Simulation summary

According to DFT-r2SCAN, TaIr3Pd2 (#99) has a net moment of 0.0 μB per atom. At the DFT-HSE06 level, perovskite YGaO3 (#62) shows a net moment of 0.0 μB per atom. According to DFT-r2SCAN, Cu2MgSiSe3S (Cm) has a net moment of 0.0 μB per atom. According to DFT-r2SCAN, K4Pd3Se2 (#164) has a net moment of 0.0 μB per atom. According to DFT-HSE06, BaRu(SO4)2 (#147) has a net moment of 0.0 μB per atom. At the DFT-r2SCAN level, KTaB2O6 (#36) shows a net moment of 0.0 μB per atom. According to DFT-r2SCAN, MgTa36Si17C18 (#187) has a net moment of 0.0 μB per atom. According to DFT-r2SCAN, RbKLi2Mn4As4 (#51) has a net moment of 0.0 μB per atom. According to DFT-HSE06, LiInSn2N4 (#121) has a net moment of 0.0 μB per atom. According to DFT-r2SCAN, Ba3PO2N2H (C2/c) has a net moment of 0.0 μB per atom. At the DFT-r2SCAN level, perovskite BaHfS3 shows a net moment of 0.0 μB per atom. According to DFT-r2SCAN, cubic In2O3 has a net moment of 0.0 μB per atom. At the DFT-r2SCAN level, Y11Ni60C6 (#229) shows a net moment of 0.1 μB per atom. According to DFT-r2SCAN, Mg5Rh2Pd (#71) has a net moment of 0.0 μB per atom. According to DFT-r2SCAN, As2O3 (R-3c) has a net moment of 0.0 μB per atom. According to DFT-r2SCAN, TiO2 (#221) has a net moment of 0.0 μB per atom. According to DFT-HSE06, LaYI3Br3 (R3) has a net moment of 0.0 μB per atom. At the r2SCAN+U+rVV10 level, GdTi14Ge16TaO48 (#146) (remark: the magnetic order is undecided) shows a net moment of 0.1 μB per atom. At the r2SCAN+rVV10 level, Sr2CoBON (#129) (remark: the magnetic order is undecided) shows a net moment of 0.2 μB per atom. According to DFT-r2SCAN, CaSc3SiAs (#129) (remark: the magnetic order is undecided) has a net moment of 0.2 μB per atom. According to DFT-r2SCAN, CaZr12C8O8 (#166) has a net moment of 0.0 μB per atom. According to r2SCAN+rVV10, BeInAl2AsSe4 (#1) has a net moment of 0.0 μB per atom. At the DFT-r2SCAN level, ordered Ga0.75Al0.25N (#8) shows a net moment of 0.0 μB per atom. According to DFT-r2SCAN, ZnIn14TcO24 (#2) (remark: the magnetic order is undecided) has a net moment of 0.1 μB per atom.